Computed values

Formula	Case	Theory	Remark	Interlayer electron transfer from layer 1 up to layer 2 [×10¹² cm⁻²]	Interlayer electron transfer from layer 2 up to layer 3 [×10¹² cm⁻²]
a stack of MoS2, WS2 and WS2 (bottom to top) in AbA BaB AbA stacking	sites lettered from the bottom, anions in capitals, strained to a common lattice	r²SCAN+rVV10	not checked against measurements	-1.00	0.06
a stack of MoSe2, WSe2 and MoSe2 (bottom to top) in AbA BcB CaC stacking	sites lettered from the bottom, anions in capitals, strained to a common lattice	r²SCAN+rVV10	not checked against measurements	0.31	2.57